r2SCAN+rVV10 gives a shorted capacitor of wurtzite Al0.86B0.14N (0001) between WSi2(110) electrodes (8 cation planes thick, ordered alloy with zigzag chains of the rarer cation, tetragonal WSi2 strained to fit the film, single domain, at the interface that the polarization points toward) (remark: not checked against measurements; an interface reacted) an Al(film)–Si(electrode) contacts per unit interface area of 7.2 per nm², a minimum distance between Al in the film and Si in the electrode of 2.47 angstrom, a mean contact distance between the film's aluminum and the electrode's silicon atoms of 2.65 angstrom, a N(film)–W(electrode) contacts per unit interface area of 1.8 per nm², a minimum distance between N in the film and W in the electrode of 2.56 angstrom and a mean contact distance between the film's nitrogen and the electrode's tungsten atoms of 2.56 angstrom.